We ran HSE06 on the K-Mg-Cd-Bi compound KMg₂Cd₂Bi₃ (space group R3̄m, #166) and found that its ΔH_f is -0.31 eV atom⁻¹.
When the manganese silicide MnSi₄ (space group Im3̄m, #229) is calculated with r²SCAN (remark: doubtful), the ΔH_f is 0.19 eV atom⁻¹.
When La3 N1 O1 Se2 (space group C2/m, #12) is calculated with SevenNet-0 (machine-learned potential), the ΔH_f is -2.35 eV atom⁻¹.
When the barium strontium lead sulfide BaSr₂Pb₃S₆ (space group C2/m, #12) is calculated with PET-MAD-S 1.6 (machine-learned potential), the ΔH_f is -1.58 eV atom⁻¹.
We ran GGA-PBEsol on zirconium silicate (space group I4₁/amd, #141) and found that its ΔH_f is -3.26 eV atom⁻¹. In experiments on it, the formation enthalpy is -2031.5 kJ/mol, or -3.5092 eV/atom (zircon, 298 K).
When C2 P1 Zr3 (space group P6₃/mmc, #194) is calculated with HSE06, the ΔH_f is -1.20 eV atom⁻¹.
We ran OFR2 on TaNb3BiN3 (space group Cm) (remark: doubtful: it includes the strain energy of another functional's geometry) and found that its ΔH_f is -0.66 eV atom⁻¹.
When CdHgZn2Te3Se (space group Cm) is calculated with HSE06, the ΔH_f is -0.55 eV atom⁻¹.